With PET-OMat-S (machine-learned potential), we obtain for MnGaP2O8 [C2] a GH of 23.56 GPa, an isotropic Young's modulus in the Voigt–Reuss–Hill (VRH) scheme of 50.65 GPa, a ν_VRH of 0.075, a longitudinal wave speed cL in a polycrystal of 4.188 km s⁻¹, a polycrystalline shear wave velocity of 2.838 km s⁻¹ and a Debye temperature ΘD from the average sound velocity of 374.7 K. With PET-MAD-S 1.6 (machine-learned potential), we obtain for Ba2SrZn [P4/mmm] a GH of 5.65 GPa, an isotropic Young's modulus in the Voigt–Reuss–Hill (VRH) scheme of 14.81 GPa, an elastic stiffness coefficient c11 of 26.93 GPa, an elastic stiffness coefficient c12 of -0.07 GPa, an elastic stiffness coefficient c13 of 11.26 GPa and an elastic stiffness coefficient c33 of 19.34 GPa. With PBEsol, we obtain for Li₆ZrSn [Amm2, No. 38] a GH of 11.81 GPa, an isotropic Young's modulus in the Voigt–Reuss–Hill (VRH) scheme of 31.24 GPa, a ν_VRH of 0.322, a longitudinal wave speed cL in a polycrystal of 4.061 km s⁻¹, a polycrystalline shear wave velocity of 2.079 km s⁻¹ and a Debye temperature ΘD from the average sound velocity of 259.4 K. Calculations on Sc₂SbO₂ [I4/mmm, No. 139] with MACE-MPA-0 (machine-learned potential) yield a GH of 24.89 GPa, an isotropic Young's modulus in the Voigt–Reuss–Hill (VRH) scheme of 68.00 GPa, an elastic stiffness coefficient c11 of 150.1 GPa, an elastic stiffness coefficient c12 of 85.85 GPa, an elastic stiffness coefficient c13 of 37.50 GPa and an elastic stiffness coefficient c33 of 145.6 GPa.